compound & symmetry & functional & computed bandgap [eV] \\
\hline
PdSnTeSe$_{3}$ & P2$_{1}$ & hybrid DFT (HSE06) & 0.5 \\
Na2LiWO3H3 & R3 & DSH & 6.3 \\